BiAlSn6O16 [P2, no. 3]
functional: r²SCAN
heat of formation: -1.84 eV/atom

Ta2NiOs3Rh2 [P-4m2]
functional: r²SCAN
mean atomic volume: 14.3 A^3/atom

Co4Ge3As [Pm, no. 6], (011) facet
functional: PET-MAD, on structures that it relaxed and DFT didn't
remark: on the GeAs side of (011), next to Co
dissociation barrier of adsorbed H2 (MLIP, on MLIP-relaxed structures): 0.10 eV
ETS for H2 dissociation (relaxed and evaluated with an ML potential): -0.17 eV

La2SmInSbAs2 [P4/nmm, no. 129], (001) facet, slab: large
functional: BEEF-vdW, on RPBE's structures
BEEF-vdW hydrogen adsorption energy E_ads: 0.86 eV
BEEF-vdW adsorption energy of CO: -0.55 eV
difference in adsorption energies (H minus CO) at the BEEF-vdW level: 1.41 eV

VSn3 [P4_2/mnm, no. 136]
functional: r²SCAN
largest site-resolved magnetic moment: 1.21 μB
magnetization: 0.00 T
Fermi-level spin polarization magnitude: 0.00 %
energetic preference for ferromagnetism over the lowest-lying alternative ordering: -22.5 meV per magnetic atom

Ba2Ti5O9 [P4/mmm]
functional: r²SCAN
density ρ: 5.56 g/cm³
formation energy ΔEcp relative to the most competing phases: 41 meV atom⁻¹
atomisation energy per atom: 6.46 eV/atom
density of states at the Fermi energy: 0.24 per eV per atom

Cs12Zn5GeSe12 [P1, no. 1]
functional: r²SCAN+rVV10
density ρ: 4.53 g/cm³
formation energy ΔEcp relative to the most competing phases: 46 meV atom⁻¹
atomisation energy per atom: 3.00 eV/atom

Mg3ZnSe4 [I-42m]
functional: r²SCAN+rVV10
remark: no self-trapped carrier was found
stabilisation energy of the self-trapped hole relative to the delocalised hole: 0.00 eV

LiMgCd3Zn3InS9 [Pm, no. 6]
functional: r²SCAN+rVV10
heat of formation: -0.96 eV/atom

MgBe7Si8N16 [P1, no. 1]
functional: HSE
theoretical electronic band gap: 6.49 eV

RbAgHfTe2S [P21/m]
functional: r²SCAN
density ρ: 6.20 g/cm³
formation energy ΔEcp relative to the most competing phases: -2 meV atom⁻¹
atomisation energy per atom: 4.04 eV/atom

Mg3Cd3Zn2S8 [R3m, no. 160], (21-31) facet
functional: r²SCAN+rVV10
specific surface energy: 0.82 J/m2